Within PBEsol, a substitutional C impurity at the N site (CN) (next to 4 Al) in WMoAl2N4 (space group P3m1, no. 156) (1-in-16 replacement) is found to have a substitution energy of 4.34 eV.